DFT results

Q: What does HSE06 ΔSCF on r²SCAN geometries give for Si(Al)-Ge(Al) in corundum (Al₂O₃) (charge -2, atom: O with 1 Si at 1.63 Å and 2 Al at 1.84 to 1.86 Å, 1.6 Å from the defect) (remark: such values missed their lab check)?
A: The ΔEB(O 1s) relative to the perfect crystal is -0.17 eV.

Task: estimate the HSE06 ΔSCF on r²SCAN+rVV10 geometries result for a surface Hf atom (bonded to 6 O, and to C of the adsorbate; 1.6 Å below the adsorbate-free surface's top heavy atom) beside intact adsorbed pyrrole on (-111)-oriented monoclinic HfO₂ after surface hydroxylation (2.3 × 10¹⁴ terminal and 2.3 × 10¹⁴ bridging OH groups/cm²) (adsorbate coverage of 0.76 per nm²) (remark: its lab check passed, but had no case like this; its calibration, in a metal, may not carry over; less sure for a transition metal in a compound).
Answer: Hf 4f7/2 binding energy (referenced to the vacuum level of the adsorbate-free surface, calibrated to one measured line) 21.50 eV

Q: What does ωB97M-V//ωB97X-D3(BJ) give for the gas-phase diatomic SnBr dissociating to Sn + Br (remark: not checked against measurements; an atom's spin-orbit lowering may be too small)?
A: The bond dissociation energy (BDE) at 0 K is 3.29 eV.

Task: estimate the ωB97M-V//ωB97X-D3(BJ) result for the gas-phase dissociation BCl(NMe2)⁻ → BCl + NMe2⁻ (remark: not checked against measurements).
Answer: dissociation energy at 0 K 3.74 eV